Calculations on SiI4 on Si-terminated NiSi2(111) with rev-vdW-DF2 (remark: an adsorbate has partly split) yield a shortest bond from adsorbate I to surface Si of 2.63 Å and a longest I-Si bond length within the adsorbate of 3.04 Å.

With LAK on r²SCAN geometries, we obtain for an O atom (bonded to 2 Ga and 2 Zn; 3.20 Å from the defect) at an O vacancy holding one H (charge +1; as H on metal; the missing O was bonded to 1 Ga and 3 Zn; nearest metals Ga at 1.8 Å, Zn at 2.1 Å, Zn at 2.3 Å, Zn at 2.8 Å and Zn at 2.9 Å) in amorphous InGaZnO4 quenched at 270 K/ps (remark: such values missed their lab check; a learned potential made the glass) a quadrupole coupling C_Q of ¹⁷O of -2.40 MHz.

Calculations on gaseous TeHEt (name: ethylhydridotellurium) with ωB97M-V without VV10//ωB97X-D3(BJ) (remark: not checked against measurements) yield a mean static electronic polarizability of 10.3 Å³.

Calculations on the reaction W((CH3)3CN)* → W(CH3C(CH2)(CH3)N)* + H* on Si-terminated tetragonal WSi2(112) with optB88-vdW//rev-vdW-DF2 (remark: this method puts whole depositions too far uphill) yield a reaction energy (each species adsorbed separately) of -0.15 eV.

Calculations on the reaction H(g) → H(surface) on initially unpassivated NiAl(110) with hydrogen adsorbed to an areal density of 13.0 atoms/nm² (0.92 nm² slab cell) with RPBE//r²SCAN+rVV10 (remark: r2SCAN+rVV10 missed its lab check) yield a mean reaction energy (from zero up to this coverage) of -2.32 eV.

Calculations on Au on Si's site next to interstitial H in diamond cubic Si (space group Fd-3m) (net spin 1 μB at charge -1 and 0 μB at charge -2) with DD-r²SCAN (remark: such values missed their lab check) yield a relaxation energy (charge -1, from the geometry of charge -2) of 0.14 eV, a Huang Rhys factor (charge -1, from the geometry of charge -2) of 8.9, an effective phonon energy (charge -1, along the -1/-2 configuration coordinate) of 15 meV, a relaxation energy (charge -2, from the geometry of charge -1) of 0.14 eV, a Huang Rhys factor (charge -2, from the geometry of charge -1) of 8.8 and an effective phonon energy (charge -2, along the -1/-2 configuration coordinate) of 16 meV.

With r²SCAN, we obtain for Na2Au (space group I4/mcm, no. 140) (r²SCAN geometry) a mean Fermi velocity of 11.1 ×10⁵ m/s.

Calculations on Ar solute substituting for Mo at the edge dislocation with Burgers vector 1/2⟨111⟩ in Mo (space group Im-3m, no. 229) (b = 1/2⟨111⟩, line direction ⟨112⟩, slip plane (110), defect spacing of 7.7 Å along the line) with r²SCAN on PBEsol geometries (remark: this method missed its lab check in other metals) yield a binding energy to the dislocation (positive if they attract) of 2.44 eV.

With transition-state theory on r²SCAN+rVV10, we obtain for the reaction C3H9Si* + H2 → C3H10Si + H* at a full inhibitor layer of hexamethyldisilazane (bound by SiMe3(NHSiMe3) + H* → SiC3H9* + SiC3H11N; 0.7 per nm²) on methylated amorphous SiO2 with 2.8 Si-CH3/nm² and 1.4 OH/nm² (model of SiOCH) (1.45 nm² supercell, gas pressure 10 Pa) (remark: this method missed its lab check on layers' densities and losses; one patch of a glass that a learned potential made; the slab may have a lower form) a log10 of the rate constant of desorption of the gaseous product in s⁻¹ (250 °C) of 12.4 and a log10 of the reaction probability per collision (250 °C) of -27.5.

Calculations on the band of the Al-O stretch of OH bonded to two Al and Hf (mixed with the motion of the slab's own bonds; skeletal bend at Al bonded to six O; one mode per cell) at the reacting site before the step O-HfCl3* + H2O → O-HfCl2(OH)* + HCl (earlier: HfCl4 binds at O-H and loses Cl as HCl) on hydroxylated α-Al2O3(0001), with 15.3 bridging OH per nm² (1.4 nm² cell) with GGA-PBEsol (remark: such values missed their lab check in r2SCAN+rVV10; less sure, as it couples to atoms that were held) yield a harmonic wavenumber of 612 cm-1.

Calculations on a Ga atom (bonded to 5 O; 3.38 Å from the defect) at interstitial H (charge -1; as a hydroxyl; nearest metals Ga at 2.5 Å, In at 2.7 Å, In at 3.0 Å, In at 3.0 Å and In at 3.3 Å) in non-crystalline In–Ga–Zn oxide with [In]:[Ga]:[Zn] = 3:1:1 with LAK on r²SCAN geometries (remark: such values missed their lab check; a learned potential made the glass; it may ionize in a larger cell; metals trap two of the electrons, and in HSE06 such forms are almost never as stable as charge +1; includes a lasting rearrangement of the glass) yield a quadrupole coupling C_Q of ⁷¹Ga of -11.5 MHz.

With GGA-PBEsol, we obtain for wurtzite AlN with Y on 33.3% of the cation sites ((0001) film at -1% biaxial strain, one quasi-random Al32Y16N48 cell, single domain) (remark: not checked against measurements) an elastic constant C11 of 248 GPa, an elastic constant C12 of 135 GPa, an elastic constant C13 of 124 GPa, an elastic constant C33 of 221 GPa and an elastic constant C44 of 65 GPa.

Calculations on the In-Rh pair (In on Cu's site and Rh on Cu's site) in Cu (space group Fm-3m) (108-site supercell) with r²SCAN yield a In-Rh distance (in the most stable configuration found) of 2.63 Å.

Calculations on a substrate-free HfO2 film with a thickness of 4 cation layers, cut parallel to the (011) plane of the polar Pca21 crystal (polarization along c, 1 OH⁻ adsorbed on the positive surface and 1 H⁺ on the negative surface per 37 Å² cell) with PBEsol on r²SCAN+rVV10 geometries (remark: not checked against measurements; sensitive to the arrangement of H) yield a vacuum level at the polarization's positive face minus that at its negative face of 1.04 eV.

Calculations on a surface Zr atom (bonded to 6 O, and to 2 O of the adsorbate; 1.1 Å below the adsorbate-free surface's top heavy atom) beside reacted acetylacetone (enol) (split into C5H7O2 (on Zr) and H (on O)) on hydroxylated monoclinic ZrO2(-111) surface (4.5 bridging OH/nm²) (coverage = 0.75/nm2) with PBEsol ΔSCF on r²SCAN+rVV10 geometries (remark: its lab check passed, but had no case like this; its calibration, in a metal, may not carry over; other products may be lower; less sure for a transition metal in a compound) yield a core-level Zr 3d5/2 binding energy (from the vacuum level of the adsorbate-free surface, calibrated to one measured line) of 186.20 eV.

Calculations on O atoms dispersed at random in the lattice interstices of PtSi (space group Pnma, no. 62) (concentration of 12.0 per 100 host sites) with GGA-PBEsol (remark: the perfect host distorts too; the lattice partly rebuilt itself on relaxing; a cell changed shape, which a film might not allow; not fully relaxed) yield a typical distance from O to the nearest O of 3.63 Å, a typical distance from O to the nearest Pt of 2.32 Å, a typical distance from O to the nearest Si of 1.68 Å, a typical distance from Pt to the nearest Pt of 2.79 Å, a typical distance from Pt to the nearest Si of 2.37 Å and a typical distance from Si to the nearest Si of 2.81 Å.

With DFT-LDA, we obtain for Hf0.5Zr0.5O2 (polar orthorhombic, No. 29) doped with Ga and Ta on 6.25% and 6.25% of the cation sites respectively (stress-free, single Hf14Zr14Ga2Ta2O64 special quasirandom structure, collective polarization reversal through the Pbcm intermediate with oxygen crossing the cation planes) (remark: not checked against measurements) a switching barrier of 138.6 meV per formula unit, an energy of the reversed state relative to the start, with the dopants left in place of 2.8 meV per formula unit and a spontaneous polarization (half the charge switched along c) of 71.1 μC/cm².

With rev-vdW-DF2, we obtain for SiFI3 adsorbed on Si-terminated CoSi2(111) (remark: this method missed its lab check on binding energies) a harmonic free energy of adsorption at 10 Pa (200 °C) of 0.70 eV, a harmonic free energy of adsorption at 10 Pa (300 °C) of 0.96 eV and a harmonic free energy of adsorption at 10 Pa (400 °C) of 1.23 eV.

Calculations on an O atom (bonded to 4 Zn; 3.96 Å from the defect) at an O vacancy holding one H (charge -1; as H on metal; the missing O was bonded to 4 Zn; nearest metals Zn at 1.8 Å, Zn at 1.9 Å, Zn at 2.2 Å, Zn at 2.8 Å and Zn at 3.4 Å) in amorphous In-Zn oxide (In:Zn = 1:5) with HSE06 on r²SCAN geometries (remark: such values missed their lab check; a learned potential made the glass; it may ionize in a larger cell; metals trap two of the electrons, and in HSE06 such forms are almost never as stable as charge +1) yield a quadrupole coupling C_Q of ¹⁷O of -2.14 MHz.

Calculations on H2S on an isolated monolayer of WSe2 (molecularly adsorbed at 0.66 per nm²) with HSE06-D3//r²SCAN+rVV10 (remark: not checked against measurements) yield an adsorption energy (negative if bound) of -0.27 eV.

Calculations on a free-standing (100) slab of monoclinic (P21/c) Hf0.5Zr0.5O2 with 2 cation layers (Hf/Zr/Hf/Zr plane sequence, bare faces) with one-shot HSE06 on r²SCAN+rVV10 orbitals and geometries (remark: not checked against measurements; the k-mesh can miss a band edge) yield an ionisation energy (mean of both faces) of 8.36 eV, an electron affinity (mean of both faces) of 3.21 eV and a calculated band gap (counting any surface states) of 5.2 eV.

With HSE06 (partly with r²SCAN force constants) + T-matrix and Boltzmann transport, we obtain for the Al_{Ge} defect in diamond-cubic Ge (space group Fd-3m, no. 227) (defects of charge -1 at 1 × 10²⁰ cm⁻³, no scattering by free electrons or holes) (remark: the same calculation in r2SCAN missed its lab check on dopants that give free carriers) a lattice thermal conductivity at 300 K (with only the defect's mass change) of 59.9 W/(m K) and a lattice thermal conductivity at 300 K (with only the defect's force-constant change) of 59.1 W/(m K).

Calculations on the Li_{Ga} defect in wurtzite GaN (charge 0, spin 1, about Cs symmetry, nucleus: Ga with 4 N at 1.94 to 1.95 Å, 3.54 Å from the atom with the most spin) with HSE yield a quadrupole coupling eQVzz/h of ⁶⁹Ga of -1.83 MHz, a field-gradient asymmetry η of 0.80, a net spin on the atom (in its Voronoi cell) of -0.002 electrons, a net s spin on the atom (in its PAW sphere) of -0.001 electrons, a net p spin on the atom (in its PAW sphere) of -0.001 electrons and a net d spin on the atom (in its PAW sphere) of 0.001 electrons.

With GGA-PBEsol, we obtain for Si on Rh's site paired with one Rh vacancy in RhSi (space group Pnma) (remark: not checked against measurements) a binding energy (positive if they attract) (Rh vacancy and Si on Rh's site) of 0.47 eV.